Computed values

cubic boron phosphide (ε_biax = -4.5% in the (111) plane) was studied in PET-OMAD-S (machine-learned potential), where its strain energy equals 64.45 meV atom⁻¹ and its mean in-plane stress (negative in compression) equals -21.38 GPa.

Within SevenNet-l3i5 (machine-learned potential), monoclinic ordered Ge0.25Si0.75 (space group Cm, no. 8) (ε_[100] = +0.5%, uniaxial) is found to have a strain energy of 0.195 meV atom⁻¹ and a σ_uniaxial (tensile > 0) of 0.582 GPa.